YScGa2O6 (P-3m1), biaxial ε∥ = -3%, (10-10) plane / r²SCAN / lattice constant c 11.35 Å / density 5.382 g/cc / average nearest-neighbour interatomic distance 1.951 Å / min. Ga–1NN distance 1.873 Å / longest Ga bond length in the first coordination shell 1.991 Å / strain along the (10-10) plane normal 3.179 %